{"formula": "amorphous InGaZnO4 of low density (5.53 g/cm³)", "case": "O atom (bonded to 1 In and 3 Zn at 1.92 to 2.15 Å), defect-free, quenched sample 7", "xc": "HSE06 on r2SCAN geometries", "remark": "such values missed their lab check; a learned potential made the glass", "C_Q(¹⁷O) [MHz]": -2.05}
{"formula": "amorphous indium gallium zinc oxide with an atomic ratio of In:Ga:Zn = 3:1:2", "case": "O atom (bonded to 3 In and 1 Ga; 3.78 Å from the defect) at interstitial H (charge -1; as H on metal; nearest metals Zn at 1.8 Å, In at 1.8 Å, Ga at 2.3 Å, Zn at 2.6 Å and In at 3.5 Å)", "xc": "LAK on r2SCAN geometries", "remark": "such values missed their lab check; a learned potential made the glass; usually not the lowest form at this charge", "C_Q(¹⁷O) [MHz]": 2.07}
{"formula": "amorphous indium gallium zinc oxide with an atomic ratio of In:Ga:Zn = 1:1:2", "case": "O atom (bonded to 1 Ga and 2 Zn; 2.81 Å from the defect) at an O vacancy holding one H (charge -1; as H on metal; the missing O was bonded to 1 In, 1 Ga and 2 Zn; nearest metals Zn at 2.0 Å, Ga at 2.0 Å, In at 2.1 Å, Zn at 2.3 Å and Zn at 3.4 Å)", "xc": "HSE06 on r2SCAN geometries", "remark": "such values missed their lab check; a learned potential made the glass; it may ionize in a larger cell; metals trap two of the electrons, and in HSE06 such forms are almost never as stable as charge +1", "C_Q(¹⁷O) [MHz]": 4.91}
{"formula": "amorphous indium gallium zinc oxide with an atomic ratio of In:Ga:Zn = 2:1:1", "case": "O atom (bonded to 1 In, 1 Ga and 2 Zn; 2.96 Å from the defect) at interstitial H (charge -1; as H on metal; nearest metals Zn at 1.7 Å, Zn at 1.7 Å, In at 2.5 Å, Ga at 3.0 Å and Zn at 3.2 Å)", "xc": "r2SCAN", "remark": "such values missed their lab check; a learned potential made the glass; usually not the lowest form at this charge", "C_Q(¹⁷O) [MHz]": 3.33, "quadrupolar asymmetry parameter η_Q": 0.82}
{"formula": "amorphous In2O3", "case": "O atom (bonded to 4 In; 2.97 Å from the defect) at an O vacancy holding one H (charge +1; as H on metal; the missing O was bonded to 3 In; nearest metals In at 2.1 Å, In at 2.3 Å, In at 3.1 Å, In at 3.7 Å and In at 3.9 Å)", "xc": "r2SCAN", "remark": "such values missed their lab check; a learned potential made the glass; includes a lasting rearrangement of the glass", "C_Q(¹⁷O) [MHz]": 2.13, "quadrupolar asymmetry parameter η_Q": 0.68}
{"formula": "amorphous indium gallium zinc oxide with an atomic ratio of In:Ga:Zn = 1:3:6", "case": "O atom (bonded to 2 Ga and 2 Zn; 2.52 Å from the defect) at interstitial H (charge -1; as H on metal; nearest metals Ga at 1.6 Å, Zn at 1.9 Å, Ga at 2.5 Å, Zn at 3.2 Å and Zn at 3.5 Å)", "xc": "HSE06 on r2SCAN geometries", "remark": "such values missed their lab check; a learned potential made the glass; usually not the lowest form at this charge", "C_Q(¹⁷O) [MHz]": -2.51}
{"formula": "amorphous indium gallium zinc oxide with an atomic ratio of In:Ga:Zn = 1:3:2", "case": "O atom (bonded to 1 In and 2 Ga at 1.82 to 2.15 Å), defect-free, melt-quenched sample 7", "xc": "r2SCAN", "remark": "such values missed their lab check; a learned potential made the glass", "C_Q(¹⁷O) [MHz]": 5.65, "quadrupolar asymmetry parameter η_Q": 0.32}
{"formula": "amorphous indium zinc oxide with an atomic In:Zn ratio of 1:2", "case": "O atom (neighbours Zn at 1.88 Å (which has 3 O), In at 2.16 Å (5 O), In at 2.23 Å (6 O), In at 2.51 Å (6 O); 2.62 Å from the defect) at an O vacancy (charge +2; the missing O was bonded to 2 In and 2 Zn; nearest metals In at 2.2 Å, Zn at 2.3 Å, Zn at 2.4 Å, In at 2.6 Å and Zn at 3.4 Å)", "xc": "HSE06 on r2SCAN geometries", "remark": "such values missed their lab check; a learned potential made the glass; includes a lasting rearrangement of the glass; the sign means little, as η is near 1", "C_Q(¹⁷O) [MHz]": -1.57, "quadrupolar asymmetry parameter η_Q": 0.94}